C14 HfAl2, neutral vacant hafnium site, 36-atom supercell | LAK | electronic DOS in a window of about ±0.4 eV centered on the Fermi energy 0.314 states/eV per atom